First-principles data

RhCoAgF₆ [P312] / DFT (r2SCAN) / atomic volume 14 Å³/atom
Ca₃Sr₂Ba [P4/mmm], (100)-plane biaxial strain: +2% / DFT (r2SCAN) / density of states within about 0.2 eV of the Fermi energy 1.503 states/eV per atom / strain energy per atom 0.277 meV per atom / average in-plane stress (tensile positive) 0.043 GPa
MnK₂GeF₆ [R3̄], under biaxial strain of +2% in the (0001) plane, other dimensions fixed / hybrid DFT (HSE06) / total magnetic moment per atom 0.5 Bohr magnetons per atom
RbCs₃OI₂ [Immm], (001)-plane biaxial strain: +1% / DFT (PBEsol) / strain energy per atom 0.651 meV per atom / average in-plane stress (tensile positive) 0.247 GPa